Computed values

Q: What does HSE06 give for the tin–magnesium complex (Sn_C–Mg_C) in cubic diamond (C) (charge -1, spin 1/2, about C1 symmetry, nucleus: C with 4 C at 1.47 to 1.57 Å, 2.38 Å from the atom with the most spin)?
A: The principal ¹³C hyperfine coupling constant of smallest magnitude is 15.8 MHz, the intermediate-magnitude principal value of the ¹³C hyperfine tensor is 16.3 MHz, the ¹³C hyperfine tensor eigenvalue with the largest absolute value is 20.0 MHz and the core-polarization contribution to the ¹³C isotropic hyperfine coupling constant is -0.77 MHz.

Q: What does HSE06 give for Cl on C's site next to vanadium (V, which isn't a vacancy) on Si's site in 4H-SiC (P63mc) (4H polytype, charge 0, spin 1, on the quasi-cubic site of C and the quasi-cubic site of Si, about Cs symmetry, nucleus: C with 4 Si at 1.87 to 1.89 Å, 4.04 Å from the atom with the most spin, mean of 4 alike)?
A: The principal ¹³C hyperfine coupling constant of smallest magnitude is 2.39 MHz, the intermediate-magnitude principal value of the ¹³C hyperfine tensor is 2.53 MHz, the ¹³C hyperfine tensor eigenvalue with the largest absolute value is 3.90 MHz and the core-polarization contribution to the ¹³C isotropic hyperfine coupling constant is -0.23 MHz.

Q: What does HSE06 give for the magnesium–carbon complex (Mg_Hf–C_O) in ordered Hf₀.₅Zr₀.₅O₂ (Pc, No. 7) (polar orthorhombic phase, Hf and Zr in alternate (001) planes, charge -1, spin 1/2, on the O site with 2 Hf and 1 Zr at a mean 2.11 Å, about C1 symmetry, nucleus: C with 1 O at 1.40 Å, 1 Hf at 2.21 Å, 2 Zr at 2.31 to 2.54 Å and 1 Mg at 2.33 Å, part of the defect and with the most spin)?
A: The principal ¹³C hyperfine coupling constant of smallest magnitude is -6.20 MHz, the intermediate-magnitude principal value of the ¹³C hyperfine tensor is -12.7 MHz, the ¹³C hyperfine tensor eigenvalue with the largest absolute value is 166 MHz and the core-polarization contribution to the ¹³C isotropic hyperfine coupling constant is -67.1 MHz.